Within optB86b-vdW on r²SCAN geometries, the Pt(Rh) defect in cubic RhAl (Pm-3m) (chemical-potential range limited by precipitation of the pure elements or by vacancies forming spontaneously, without other compounds as competing phases) (remark: not checked against measurements) is found to have a solution energy (Rh-rich, Pt from bulk Pt) of 0.39 eV and a solution energy (Al-rich, Pt from bulk Pt) of -1.34 eV.